{"formula": "intermetallic MnPtRhPd6", "sg": "Cm, #8", "xc": "PBEsol", "remark": "not the ground state", "atomic volume [Å3/atom]": 14.3}
{"formula": "Na", "sg": "Im-3m", "xc": "r2SCAN+rVV10", "remark": "doubtful", "N(E) within ~0.4 eV of E_F [states/eV per atom]": 0.513}
{"formula": "intermetallic Pt4CoCuAl6", "sg": "I4/mmm, #139", "xc": "PBEsol", "remark": "doubtful: the cell and its end members may not have kept one structure", "enthalpy of mixing ΔH_mix from the P4/mmm end members Pt2CoAl3 and Pt2CuAl3 [meV atom⁻¹]": 3.765}
{"formula": "ordered Ga0.75Al0.25P0.25Sb0.75", "sg": "P3m1, #156", "xc": "SevenNet-l3i5 (machine-learned potential)", "remark": "without LO-TO splitting", "maximum zone-center phonon frequency (no LO-TO splitting) [cm⁻¹]": 324}
{"formula": "Sc2PBi(11-20) surface", "sg": "R3m, #160", "case": "7.4 Å thick film", "xc": "PET-OMAD-S (machine-learned potential)", "surface energy γ [J/m2]": 1.20}
{"formula": "intermetallic HfZrBi(110) surface", "sg": "I4mm, #107", "case": "13.2 Å thick film", "xc": "HISS", "computed bandgap energy [eV]": 0.00}
{"formula": "Mn2FeCo", "sg": "R3m", "case": "(11-20) surface, 6.1 Å film", "xc": "PBEsol", "remark": "doubtful", "surface energy γ [J/m2]": 3.16}
{"formula": "CoAl6Ge2 (cobalt aluminum germanide)", "sg": "P-62m, #189", "xc": "r2SCAN+rVV10", "remark": "doubtful: it includes the strain energy of another functional's geometry", "formation energy [eV atom⁻¹]": -0.12}